First-principles data

With SCAN, we obtain for rhombohedral B2 Bi1 O7 Pb1 Sb1 in R3, No. 146 a calculated minimum vertical band gap of 3.001 eV.

In the lab, unstrained Ca2SnO4 (Pbam) shows a band gap of 5.05 eV. Calculations on orthorhombic calcium orthostannate in Pbam, No. 55 (under biaxial strain of +3% in the (010) plane) with DFT-HSE06 yield a calculated minimum vertical band gap of 4.294 eV, an energy difference ΔE with respect to the unstrained lattice of 15.04 meV/atom and a half-trace of the in-plane stress tensor (compression negative) of 6.023 GPa.

Calculations on orthorhombic Pb3 Sn1 Te4 in Cmmm, No. 65 with DFT-HSE06 yield a calculated minimum vertical band gap of 0.777 eV.

With PBE0, we obtain for orthorhombic Ag2 Ra1 S4 Si1 in I222, No. 23 (at the lattice parameters of RaAg2SiSe4) a calculated minimum vertical band gap of 3.482 eV.

With DD-RSH-CAM, we obtain for wolframite indium niobate (under biaxial strain of +2% in the (001) plane) a calculated minimum vertical band gap of 5.907 eV.

Calculations on trigonal ordered Cd0.125Zn0.875S0.75Se0.25 in P3m1, No. 156 with PBEsol+D3(BJ) yield a calculated minimum vertical band gap of 1.265 eV.

Calculations on thortveitite-type indium disilicate with DFT-PBEsol yield a calculated minimum vertical band gap of 2.863 eV.

With GW (G0W0 from HSE06), we obtain for orthorhombic chlorine in Cmce, No. 64 a calculated minimum vertical band gap of 7.038 eV.

Calculations on monoclinic C6H5N3OS in P2_1, No. 4 (pressurized to 2 GPa) with ωB97X yield a calculated minimum vertical band gap of 8.247 eV.

With HSEsol, we obtain for trigonal Al2 As5 In4 Sb1 in P3m1, No. 156 (remark: doubtful: the run may have ended in a false, metastable or unconverged electronic or spin state) a calculated minimum vertical band gap of 0.176 eV.

With HSE06+D3(BJ), we obtain for triclinic C18H4Cl4As4S4 in P-1, No. 2 (+3% strain along the [001] axis, no transverse cell relaxation) a calculated minimum vertical band gap of 1.579 eV.

As measured, ZnSnO3 (R3c) has a band gap of 3.4 eV. Calculations on LiNbO3-type ZnSnO3 in R3c with vdW-DF yield a calculated minimum vertical band gap of 0.892 eV.

With PBEsol+D3, we obtain for orthorhombic La2 O4 Pb1 in Cmcm, No. 63 a calculated minimum vertical band gap of 2.906 eV.

With HSE06+D3(BJ), we obtain for monoclinic In3 Sc1 Se4 Te2 in Cm, No. 8 (at the lattice parameters of ScSb3Se4Te2) a calculated minimum vertical band gap of 0.624 eV.

Calculations on rhombohedral potassium niobate in R3m, No. 160 ([11-20], [1-100] shear strain component = +1.5%) with DFT-HSE06 yield a calculated minimum vertical band gap of 4.850 eV, an energy difference ΔE with respect to the unstrained lattice of 0.662 meV/atom and a shear stress of 1.111 GPa.

With DD-RSH-CAM, we obtain for YbBr2 in P-3m1 (remark: 4f levels left out) a calculated minimum vertical band gap of 6.887 eV.